Computed values

## LiZnAuSn (F-43m, cubic), under 1.5 GPa pressure
r2SCAN+SOC results
DOS within ~0.2 eV of EF: 0.213 states/eV per atom
average Fermi velocity: 10.55 10⁵ m/s